First-principles data

[GGA-PBEsol] Na3CuCl4 (space group I-42m, tetragonal): elastic constant C33 = 23.63 GPa, elastic constant C44 = 6.18 GPa, Poisson's ratio (Hill average) = 0.426, longitudinal speed of sound in a polycrystal = 3.596 km/s, transverse speed of sound in a polycrystal = 1.288 km/s, elastic Debye temperature = 146.8 K
[GGA-PBEsol] Sc2Rh3In2 (space group R-3m, rhombohedral): elastic constant C33 = 211.7 GPa, elastic constant C44 = 38.27 GPa, Poisson's ratio (Hill average) = 0.344, longitudinal speed of sound in a polycrystal = 4.764 km/s, transverse speed of sound in a polycrystal = 2.321 km/s, elastic Debye temperature = 296.9 K
[GGA-PBEsol] Ru4CuAl5 (space group P4/mmm, tetragonal): elastic constant C33 = 316.9 GPa, elastic constant C44 = 117.8 GPa, Poisson's ratio (Hill average) = 0.275, longitudinal speed of sound in a polycrystal = 6.635 km/s, transverse speed of sound in a polycrystal = 3.695 km/s, elastic Debye temperature = 519.2 K
[GGA-PBEsol] ordered Cd0.5Zn0.5O (space group I41/amd, tetragonal): elastic constant C33 = 261.5 GPa, elastic constant C44 = 56.66 GPa, Poisson's ratio (Hill average) = 0.348, longitudinal speed of sound in a polycrystal = 5.537 km/s, transverse speed of sound in a polycrystal = 2.672 km/s, elastic Debye temperature = 396.4 K
[CAM-B3LYP] NaAlSbH (space group P63mc, hexagonal): elastic constant C33 = 36.97 GPa, elastic constant C44 = 11.20 GPa, Poisson's ratio (Hill average) = 0.243, longitudinal speed of sound in a polycrystal = 4.157 km/s, transverse speed of sound in a polycrystal = 2.421 km/s, elastic Debye temperature = 283.4 K
[HISS] ZrCuGe (space group P63/mmc): elastic constant C33 = 179.0 GPa, elastic constant C44 = 103.3 GPa, Poisson's ratio (Hill average) = 0.251, longitudinal speed of sound in a polycrystal = 5.808 km/s, transverse speed of sound in a polycrystal = 3.350 km/s, elastic Debye temperature = 438.1 K
[HSE06] LaSr4 (space group R-3m): elastic constant C33 = 35.62 GPa, elastic constant C44 = 7.67 GPa, Poisson's ratio (Hill average) = 0.236, longitudinal speed of sound in a polycrystal = 2.910 km/s, transverse speed of sound in a polycrystal = 1.711 km/s, elastic Debye temperature = 152.1 K
[GGA-PBEsol] ScAlO3 (space group R-3, rhombohedral): elastic constant C33 = 327.2 GPa, elastic constant C44 = 106.8 GPa, Poisson's ratio (Hill average) = 0.293, longitudinal speed of sound in a polycrystal = 9.271 km/s, transverse speed of sound in a polycrystal = 5.017 km/s, elastic Debye temperature = 773.8 K; vs experimental value: ScAlO3 (perovskite, Pnma): longitudinal speed of sound 10.08 km/s (isotropic aggregate), transverse speed of sound 5.72 km/s (isotropic aggregate value)
[GGA-PBEsol] Zr2NbMo3 (space group R-3m, rhombohedral): elastic constant C33 = 275.5 GPa, elastic constant C44 = 54.99 GPa, Drude plasma energy (mean over directions) = 4.843 eV, Drude plasma energy (in the basal plane) = 4.999 eV, Drude plasma energy (along c) = 4.515 eV, resistivity times mean free path, ρλ (mean over directions) = 11.82 10⁻¹⁶ Ω m²
[GGA-PBEsol] AgAsF4 (space group P4/mmm, tetragonal): elastic constant C33 = 149.4 GPa, elastic constant C44 = 10.78 GPa, Poisson's ratio (Hill average) = 0.382, longitudinal speed of sound in a polycrystal = 4.869 km/s, transverse speed of sound in a polycrystal = 2.129 km/s, elastic Debye temperature = 305.0 K
[rVV10] Zn2SeCl2 (space group P-3m1, trigonal): elastic constant C33 = 42.12 GPa, elastic constant C44 = 9.13 GPa, Poisson's ratio (Hill average) = 0.302
[HISS] CsHgBiF6 (space group P312, trigonal): elastic constant C33 = 17.46 GPa, elastic constant C44 = 7.87 GPa, Poisson's ratio (Hill average) = 0.368, longitudinal speed of sound in a polycrystal = 2.394 km/s, transverse speed of sound in a polycrystal = 1.093 km/s, elastic Debye temperature = 128.2 K
[PBE0+SOC] SrWS4 (space group I41/a, tetragonal): elastic constant C33 = 37.52 GPa, elastic constant C44 = 9.28 GPa, Poisson's ratio (Hill average) = 0.358, longitudinal speed of sound in a polycrystal = 3.346 km/s, transverse speed of sound in a polycrystal = 1.573 km/s, elastic Debye temperature = 176.7 K
[GGA-PBEsol] K3PS3 (space group R3m): elastic constant C33 = 55.94 GPa, elastic constant C44 = 8.79 GPa, Poisson's ratio (Hill average) = 0.280, longitudinal speed of sound in a polycrystal = 3.785 km/s, transverse speed of sound in a polycrystal = 2.091 km/s, elastic Debye temperature = 232.1 K
[GGA-PBEsol] MoCuAl4 (space group I4/mmm, tetragonal): elastic constant C33 = 284.7 GPa, elastic constant C44 = 76.63 GPa, Drude plasma energy (mean over directions) = 4.279 eV, Drude plasma energy (in the basal plane) = 4.101 eV, Drude plasma energy (along c) = 4.614 eV, resistivity times mean free path, ρλ (mean over directions) = 23.85 10⁻¹⁶ Ω m²
[CAM-B3LYP] CdAlSbSe (space group R3m, rhombohedral): elastic constant C33 = 110.3 GPa, elastic constant C44 = 24.76 GPa, Poisson's ratio (Hill average) = 0.279, longitudinal speed of sound in a polycrystal = 4.365 km/s, transverse speed of sound in a polycrystal = 2.417 km/s, elastic Debye temperature = 260.9 K